Calculated properties

According to rev-vdW-DF2//r²SCAN+rVV10, (cyclopentadienyl)tris(dimethylamido)hafnium adsorbed on a full inhibitor layer of benzenethiol (bound by PhSH → C6H5S* + ½ H2; 5.4 per nm²), less one molecule per cell, on clean Cu(111) surface (supercell area of 1.48 nm²) (remark: not checked against measurements) has a molecular E_ads, negative for exothermic adsorption of -0.58 eV. According to PBEsol (partly with r²SCAN force constants) + T-matrix and Boltzmann transport, the Pt_Zn defect in GaInZnO4 (space group No. 160) (ordered structure, charge state +2, 2 unpaired electrons, free-carrier scattering neglected, defect concentration 1 × 10²⁰ cm⁻³) (remark: the same calculation in r2SCAN missed its lab check on dopants that give free carriers; the defect's scattering is probably a little low; leaves out scattering by the defect's spin or reorientation; the real, disordered material conducts heat much less well) has a defect contribution to the mean phonon scattering rate at 0.5 THz of 0.28 ns⁻¹, a defect contribution to the mean phonon scattering rate at 1 THz of 19 ns⁻¹, a defect contribution to the mean phonon scattering rate at 1.5 THz of 180 ns⁻¹, a defect contribution to the mean phonon scattering rate at 2 THz of 38 ns⁻¹, a defect contribution to the mean phonon scattering rate at 3 THz of 64 ns⁻¹ and a defect contribution to the mean phonon scattering rate at 4 THz of 70 ns⁻¹. According to rev-vdW-DF2, an adlayer of CO on Hf/N-terminated HfN(100) (1.03 nm² cell) has a WF at 11.7 per nm² of 5.60 eV, a q_Bader per adsorbate (average, 11.7 nm⁻²) of -0.33 e, a WF at 13.6 per nm² of 6.01 eV, a q_Bader per adsorbate (average, 13.6 nm⁻²) of -0.37 e, a WF at 14.6 per nm² of 6.08 eV and a q_Bader per adsorbate (average, 14.6 nm⁻²) of -0.36 e. According to r²SCAN on r²SCAN+rVV10 geometries, a surface Si atom (bonded to Si and 2 Ge, and to O of the adsorbate; 0.1 Å below the adsorbate-free surface's top heavy atom) beside reacted hexafluoroacetylacetone (enol) (turned into C5H3F6O2 (with H from the slab, on Si)) on Si0.5Ge0.5(100)-(2×1), with one H on each dimer atom (coverage 0.82 per nm²) (remark: one random arrangement of the alloy; other products may be lower) has a net Bader charge of the silicon atom in the ground state of 0.97 e and a final-state partial charge on Si from Bader analysis, including the charge of the core hole of 0.15 e. At the harmonic transition-state theory on r²SCAN+rVV10//rev-vdW-DF2 level, the dissociation of an adsorbed C6 chain into CCCC* and C2* on the Ru(10-15) surface (chain-C6: a chain of bare carbon atoms) (remark: the same calculation in rev-vdW-DF2 missed its lab check on barriers) shows a decadic logarithm of the forward rate coefficient in s⁻¹ at 200 °C of 3.5, a decadic logarithm of the forward rate coefficient in s⁻¹ at 300 °C of 5.2, a decadic logarithm of the forward rate coefficient in s⁻¹ at 400 °C of 6.4 and a 300 °C reverse rate constant per site at unit coverages, log10(k/s⁻¹) of -3.0. According to ωB97M-V with measured sublimation enthalpies, the reaction Rh(CH2CHCH2)(CO)2(g) + 3 (CH3)2NNH2(g) → Rh(s) + 3 CH3NCH2(g) + 3 HCN(g) + 2 CO(g) + 11/2 H2(g) (remark: this method missed its lab check) has a reaction enthalpy at 298 K of 4.01 eV. At the PBE0-D3(BJ)//ωB97X-D3(BJ) level, the gas-phase dissociative ionization e⁻ + BMe2(CH2tBu) → BMe(CH2tBu) + CH3⁺ + 2 e⁻ (remark: not checked against measurements) shows a thermodynamic threshold energy at 0 K of 14.15 eV. According to rev-vdW-DF2, Mo3Si(110) surface (space group No. 223) (outer planes as cut: Mo2/Si2/Mo2/Mo2 at depths of 0.0/0.9/1.7/2.6 Å) (remark: not checked against measurements) has a surface energy γ (at mid-range chemical potentials) of 2.97 J m⁻², a surface energy γ (Si-poor limit) of 3.01 J m⁻² and a surface energy γ (Si-rich limit) of 2.93 J m⁻². At the ωB97M-V//ωB97X-D3(BJ) level, the gas-phase dissociation MoO2Cl(NMe2)⁻ → MoO2Cl + NMe2⁻ (remark: not checked against measurements) shows an energy change on dissociation at 0 K of 4.87 eV. According to harmonic transition-state theory on rev-vdW-DF2, decomposition of adsorbed Mo(PF2)2(PF3) to adsorbed Mo(PF2)(PF3) and adsorbed PF2 on the Mo(110) surface (remark: this method missed its lab check on barriers; a ligand is bound by another atom than usual; further bonds break past the saddle) has a decadic logarithm of the forward rate coefficient in s⁻¹ at 200 °C of 5.6, a decadic logarithm of the forward rate coefficient in s⁻¹ at 300 °C of 6.9 and a decadic logarithm of the forward rate coefficient in s⁻¹ at 400 °C of 7.7. At the r²SCAN+rVV10 level, the reaction Si-O + NH3 → Si-NH2 + H-O of one molecule with one Si-O bond in amorphous SiO2 structure of typical density obtained via bond-switching moves (scissile bond of 1.64 Å chosen to give a low-energy product, attacked Si center 4-fold coordinated by O, departing O 2-fold by Si with a bond angle of 143°) (remark: this method missed its lab check on reaction energies; the glass is a bond-switching model) shows a ΔGr (T = 25 °C, pi = 1 bar for every gas) of 0.12 eV, a ΔGr (T = 400 °C, pi = 1 bar for every gas) of 0.75 eV and a ΔGr (T = 900 °C, pi = 1 bar for every gas) of 1.54 eV. According to HSE06, interstitial H near the interface of SiO2 on Si0.75Ge0.25(110) strained to Si (5.2 Å into the amorphous SiO2 from interface 2, bonded to 1 O at charge +1, bonded to 1 Si at charge -1) (remark: one site in one model; its depth differs with its charge; this method missed its lab check) has an effective Hubbard correlation energy U of the defect at charge 0 of -1.34 eV. At the r²SCAN-D4/SMD//B3LYP-D4 level, the aqueous cleavage of the Hf-N bond of Hf(NH2)3-NHHf(NH2)3 (a cluster model of a nitrogen-rich nitride of Hf) by F⁻ (3 added explicit waters, c(etchant) = 1 mol/L, via initial addition of the new group to the metal) (remark: this method missed its lab check; the metal has fewer neighbors than in many solids, so may react far more easily than its film; the metal may hold too few waters; ωB97M-V's barriers on metals are below measured ones; forms with a further bridge, which can be much lower, were left out) shows a Δ‡G at 25 °C (greatest increase from the reactants or any preceding local minimum) of 33.7 kJ/mol and a lg(k/s⁻¹) per bond from Eyring theory at 25 °C and c(etchant) = 1 mol/L of 6.9. According to DD-PBE0, O vacancy in amorphous In–Ga–Zn–O with a cation ratio In:Ga:Zn of 2:1:3 (S3 (162-atom structural model)) (remark: a learned potential made the glass; not checked against measurements; a lower path may be missing) has a migration energy for long-range transport measured from the global-minimum site, charge state +2 of 1.42 eV. According to rev-vdW-DF2, interstitial N at the coincidence interface of NiAl(110) with two sheets of graphene (1 solute per 1.04 nm², 9:20 surface-cell coincidence, twist 30°, graphene strain 0.8% and -1.2%) (remark: not checked against measurements; an idealized interface, with no sites tried inside the graphene) has a segregation energy of the most favorable segregation site, with respect to an interstitial site in bulk NiAl (negative for binding) of -1.54 eV. At the ωB97M-V//r²SCAN+rVV10 level, the etch step *Hf + *OH + HCl(g) → *Hf-Cl + H2O(g) (HCl turning OH into H2O) on hydroxylated monoclinic-phase HfO2(-111) with a terminal OH density of 2.3 nm⁻², a bridging OH density of 2.3 nm⁻² and 2.3 H2O per nm² (cell area 1.31 nm²) (remark: not checked against measurements) shows a reaction energy ΔE = E(separated products) − E(separated reactants) of -0.45 eV, an energy change from the separated reactants to the products as adsorbed, desorption not included of -1.57 eV and a desorption energy of the product molecule of 1.12 eV. At the PBE0-D3(BJ)/SMD//B3LYP-D4 with 12 explicit outer waters level, the complexation equilibrium [Ni(H2O)6]²⁺ + Br⁻ ⇌ [NiBr(H2O)5]⁺ + H2O in water (remark: the same calculation in ωB97M-V/SMD missed its lab check; the method's mean absolute error on like measurements is 2.2 log units) shows a lg K for complex formation at 25 °C of 0.3. According to r²SCAN+rVV10, wurtzite Al0.67Sc0.33N co-doped with Mg (8.33% of cation sites) and Si (8.33% of cation sites) (0 GPa, Al24Sc16Si4Mg4N48 quasirandom supercell, single configuration, one polar domain) (remark: not checked against measurements) has an elastic constant C11 of 298 GPa, an elastic constant C12 of 145 GPa, an elastic constant C13 of 130 GPa, an elastic constant C33 of 190 GPa and an elastic constant C44 of 98 GPa. At the r²SCAN+rVV10 level, O2 on C(100)-(2×1):H with one H per dimer carbon (intact molecule, surface coverage 0.99 nm^-2) shows a q_ads (Bader, net) of -0.02 e, a VL shift upon adsorption of 0.02 eV and a size of the Hirshfeld-partitioned spin moment on the adsorbed species of 1.98 Bohr magnetons. According to LC-ωPBE-D3(BJ)/SMD//B3LYP-D4, the aqueous cleavage of the Ge-Si bond of Ge(SiH3)(OH)2-SiH3 (a cluster model of SiGe) by water (helped by F⁻) (3 further explicit waters, etchant at 1 mol/L, associative path) (remark: this method missed its lab check; ωB97M-V's barriers for Ge and SiGe are far above those from measured etch rates) has a Δ‡G at 25 °C (greatest increase from the reactants or any preceding local minimum) of 148.7 kJ/mol and a lg(k/s⁻¹) per bond from Eyring theory at 25 °C and c(etchant) = 1 mol/L of -13.3. At the harmonic transition-state theory on RPBE//rev-vdW-DF2 level, dissociation of adsorbed CCHCHC into 2 adsorbed CHC on the Si-terminated NbSi2(10-12) surface shows a decadic logarithm of the forward rate coefficient in s⁻¹ at 200 °C of -3.0, a decadic logarithm of the forward rate coefficient in s⁻¹ at 300 °C of -0.1, a decadic logarithm of the forward rate coefficient in s⁻¹ at 400 °C of 1.9 and a 300 °C reverse rate constant per site at unit coverages, log10(k/s⁻¹) of -1.6. According to PBE0-D3(BJ) on r²SCAN+rVV10 geometries, the reaction Si-OH + HF → Si-F + H2O of one molecule with one Si-OH bond in non-crystalline SiO2 with 1 mol of OH per 6 mol of Si (simulation cell Si36O75H6) (attack at Si 4-fold coordinated by O, leaving O linked to 1 H and 1 Si with a 118° bond angle, one 1.6 Å bond chosen for low product energy) (remark: barely checked against measurements; the glass is a bond-switching model; probably about 0.2 eV too low, to judge by coupled cluster on molecules; the highest of 2 saddles) has a reaction barrier measured from the free molecule and the empty glass of 0.91 eV and an energy barrier relative to the most stable pre-reaction complex at the bond of 1.15 eV. According to r²SCAN with HSE06 band edges, the Fe_Mg defect in normal spinel Al2MgO4 (remark: such peaks were too low in GaN; this method missed its lab check on levels) has an Eem (radiative h⁺ capture, initial charge 0) of 2.69 eV. According to HSE06, the Y_Si defect in 4H-SiC (most stable configuration of each charge state) (remark: the spin is unsure; not checked against measurements) has a Fermi level above EV at which the stable charge state changes between +1 and 0, for a hydrostatic volume change of -1.5% of 0.238 eV, a Fermi level above EV at which the stable charge state changes between +1 and 0, for a hydrostatic volume change of +1.5% of 0.217 eV, a (+1/0) charge transition level above the VBM at -2% biaxial strain in the (001) plane of 0.194 eV, a (+1/0) charge transition level above the VBM at +2% biaxial strain in the (001) plane of 0.088 eV, an ε(+1/0) − E_VBM for the lowest-energy orientation under [100] uniaxial stress at -1% strain of 0.167 eV and an ε(+1/0) − E_VBM for the lowest-energy orientation under [100] uniaxial stress at +1% strain of 0.184 eV.